DFT results

* YAgSe2 [I41md, #109]: HSEsol calculated band gap 1.35 eV
* Na2CuSb [Cmcm, #63]: r2SCAN magnetic moment 0.00 μB/atom
* MnSiTe3 [R-3, #148]: r2SCAN+rVV10 magnetic moment 0.80 μB/atom
* FeAuAl3 [P3m1, #156]: r2SCAN density 7.07 g/cm³, energy above competing phases 103 meV/atom, cohesive energy 4.05 eV/atom, states at Fermi level 0.35 per eV per atom
* RbScTi2O6 [Cmcm]: r2SCAN magnetic moment 0.00 μB/atom
* Tl3BO3 [P63/m, #176]: HSEsol calculated band gap 1.92 eV
* Ti3PO2 [Cmcm, #63]: PBE formation energy -1.99 eV/atom
* Fe3Te [Pmmn, #59]: r2SCAN+rVV10 formation energy 0.01 eV/atom
* RbCoFe3O7 [P3]: r2SCAN linear response, mean field mean-field Néel temperature by linear response 1624 K
* TiNiB [Pnma, #62]: r2SCAN density 6.28 g/cm³, energy above competing phases 109 meV/atom, cohesive energy 5.85 eV/atom, states at Fermi level 0.78 per eV per atom
* GdCl2 [P63/mmc, #194]: r2SCAN+rVV10 formation energy -2.43 eV/atom
* KSbP2S6 [P21, #4]: r2SCAN magnetic moment 0.00 μB/atom
* IrTeBr [P3m1, #156]: r2SCAN magnetic moment 0.00 μB/atom
* Cs2AlVF6 [I4/mmm, #139]: r2SCAN formation energy -3.10 eV/atom
* NbBe2H9 [P422]: r2SCAN volume 8.7 Å³/atom
* Nd2BC [C2/m, #12]: r2SCAN+rVV10 volume 21.8 Å³/atom